ScAlO₃ perovskite [Pnma, orthorhombic], point defect Pb(Sc), 1-in-8 replacement by MACE-MPA-0 (machine-learned potential) → substitutional energy 7.5 eV
Ta3Nb13 [Amm2], Sc substituting for Ta (next to 6 Nb and 2 Ta), 1 in 6 by r2SCAN → substitutional energy 0.7 eV
Ta2WMoO11 [R3m], Zr substituting for Ta (site 2 of 2), 1 in 4 by LDA (remark: doubtful: it includes the strain energy of another functional's geometry) → substitutional energy 1.3 eV
AgHg2InS4 [Cm], Cu substituting for Hg (site 1 of 2), 1 in 8 by HSE06 (remark: doubtful: a missing or small moment may come from starting with too little spin, or none) → substitutional energy 0.6 eV
CuHgF5 [C2/m], Zn substituting for Cu, 1 in 4 by LDA (remark: doubtful: it includes the strain energy of another functional's geometry) → substitutional energy -1.9 eV
Ti₄Nb₄Rh intermetallic [I4/mmm, tetragonal], point defect Ta(Nb), 1-in-12 replacement by r2SCAN → substitutional energy 0.1 eV
Na₂AgSbBr₆ [R3, rhombohedral], point defect I(Br) (site 1 of 2), 1-in-24 replacement by HSE06 (remark: doubtful: it includes the strain energy of another functional's geometry) → substitutional energy 0.4 eV
L21 Co₂FeSi, point defect Ni(Si), 1-in-8 replacement by vdW-DF2 → substitutional energy -0.1 eV